Rb2LiAlH6 (P-3m1, no. 164); WC; hole mass (harmonic mean over directions) 0.965 m_e
In2Ga2AlAs5 (I-4m2, no. 119); HLE17; hole mass (harmonic mean over directions) 0.087 m_e
Zn4Cd2Te5Se (Cm, no. 8); HISS; hole mass (harmonic mean over directions) 0.304 m_e; energy of mixing from Cd6Te5Se and Zn6Te5Se in the Cm structure 12.02 meV/atom
Be2Zn4S2TeSe3 (C2, no. 5); MGGAC; hole mass (harmonic mean over directions) 0.421 m_e
Mg4SnGeO8 (F-43m); DFT-LDA (remark: doubtful); hole mass (harmonic mean over directions) 0.830 m_e
Mg3CdHg2Se6 (C2/m, no. 12); DFT (PBEsol) (remark: doubtful); hole mass (harmonic mean over directions) 0.776 m_e
Pb2HgZnS4 (P3m1, no. 156); AM05; hole mass (harmonic mean over directions) 0.405 m_e
Pb5S2Te3 (C2/m, no. 12); r2SCAN meta-GGA; hole mass (harmonic mean over directions) 0.141 m_e